Ba5Zn3O (P4/nmm), (001) surface | r²SCAN+rVV10 | γ$_{surf}$ 0.34 J/m2
Ag2 Se4 Si1 Zn1(110) surface (I$\bar{4}$) | r²SCAN+rVV10 | γ$_{surf}$ 0.60 J/m2